1. Sc2TaNbO8 [P1]: HSE06 (remark: doubtful: it includes the strain energy of another functional's geometry) energy of mixing from ScTaO4 and ScNbO4 in the Pc structure 0.457 meV/atom